First-principles data

Within r²SCAN shifted to the HSE06 gap, Cs2Zr(PO4)2 [No. 164] is found to have a zero-frequency electronic refractive index of 1.62, an ε∞ of 2.62, a real refractive index (589 nm) of 1.64, an optical birefringence (λ → ∞) of 0.016, a Δn(589 nm) of 0.017 and an Abbe number of 52.